DFT results

RPBE//rev-vdW-DF2 predicts that CH3CH2O adsorbed on Rh(111) precovered with 1.9 (MeCp) per nm² (1.57 nm² cell) (remark: the same calculation in rev-vdW-DF2 missed its lab check on clean surfaces; the clean surface's cell may differ in width) has a change in adsorption energy from the clean surface (positive if weaker) of 0.38 eV.
rev-vdW-DF2 predicts that CH2CH2OH adsorbed on Mo(110) precovered with 1.7 C6H6 per nm² (1.75 nm² cell) (remark: this method missed its lab check on clean surfaces; the clean surface was searched harder than the layer; the clean surface's cell may differ in width) has a change in adsorption energy from the clean surface (positive if weaker) of 0.22 eV.